r2SCAN run on VCuZn2Ga2 (P4/mmm) finished: shear modulus of elasticity = 64 GPa, Young's modulus of elasticity = 165 GPa
r2SCAN+rVV10 run on rhombohedral Ca2Pb6Sn11O30 (R-3, No. 148) finished: shear modulus of elasticity = 25 GPa, Young's modulus of elasticity = 66 GPa
r2SCAN run on anti-K2NiF4-type Ca4Bi2O finished: shear modulus of elasticity = 33.8 GPa, Young's modulus of elasticity = 83 GPa
r2SCAN run on monoclinic FeCrO2(OH)2 (P2_1/c, No. 14) finished: shear modulus of elasticity = 111 GPa, Young's modulus of elasticity = 276 GPa
r2SCAN run on orthorhombic Y2NiIr (Pmc2_1, No. 26), no spin finished: shear modulus of elasticity = 35 GPa, Young's modulus of elasticity = 94 GPa
r2SCAN run on L12 ThIn3 finished: shear modulus of elasticity = 35.1 GPa, Young's modulus of elasticity = 91 GPa
r2SCAN run on monoclinic CoRhGe2 (P2_1/m, No. 11) finished: shear modulus of elasticity = 81 GPa, Young's modulus of elasticity = 208 GPa
r2SCAN run on tetragonal FeBeB (P4/nmm, No. 129) finished: shear modulus of elasticity = 175 GPa, Young's modulus of elasticity = 414 GPa
r2SCAN run on monoclinic Ca3AlN3 (C2/m, No. 12) finished: shear modulus of elasticity = 55 GPa, Young's modulus of elasticity = 141 GPa
r2SCAN run on rhombohedral BiCuF6 (R-3, No. 148) finished: shear modulus of elasticity = 23 GPa, Young's modulus of elasticity = 64 GPa
r2SCAN run on cubic ArSi2O4 (F-43m, No. 216) finished: shear modulus of elasticity = 66.2 GPa, Young's modulus of elasticity = 175 GPa
r2SCAN run on half-Heusler DyAuSn finished: shear modulus of elasticity = 47 GPa, Young's modulus of elasticity = 121 GPa
r2SCAN run on cubic CsRb3F3 (Pm-3m, No. 221) finished: shear modulus of elasticity = 10 GPa, Young's modulus of elasticity = 25 GPa
r2SCAN+rVV10 run on tetragonal NaMn2AlTe4 (I-42m, No. 121) finished: shear modulus of elasticity = 9 GPa, Young's modulus of elasticity = 26 GPa
r2SCAN run on hexagonal YCuPb (P6_3mc, No. 186) finished: shear modulus of elasticity = 51 GPa, Young's modulus of elasticity = 125 GPa
r2SCAN+rVV10 run on B2S2O9 (C2) finished: shear modulus of elasticity = 42 GPa, Young's modulus of elasticity = 94 GPa
r2SCAN run on LuPtAs (F-43m) finished: shear modulus of elasticity = 41 GPa, Young's modulus of elasticity = 111 GPa
PBE run on cubic TiNb (Pm-3m, No. 221) finished: shear modulus of elasticity = 7 GPa, Young's modulus of elasticity = 22 GPa [expt.: Ti0.5Nb0.5 (alloy, Im-3m): Young's modulus = 85 GPa (polycrystal, annealed 800 °C and water quenched)]
r2SCAN+rVV10 run on La3(CN2)4I (P21/m) finished: shear modulus of elasticity = 21 GPa, Young's modulus of elasticity = 54 GPa
PBE run on hexagonal PrNi3Ge2 (P6/mmm, No. 191) finished: shear modulus of elasticity = 49.5 GPa, Young's modulus of elasticity = 131 GPa
r2SCAN run on hexagonal GdPtIn (P-62m, No. 189) finished: shear modulus of elasticity = 40 GPa, Young's modulus of elasticity = 107 GPa
r2SCAN+rVV10 run on hexagonal EuHgSn (P6_3mc, No. 186) finished: shear modulus of elasticity = 32 GPa, Young's modulus of elasticity = 79 GPa
r2SCAN run on hexagonal LuCuSi (P6_3/mmc, No. 194) finished: shear modulus of elasticity = 60 GPa, Young's modulus of elasticity = 150 GPa
r2SCAN+rVV10 run on rhombohedral PrThAsSe (R3m, No. 160) finished: shear modulus of elasticity = 40 GPa, Young's modulus of elasticity = 105 GPa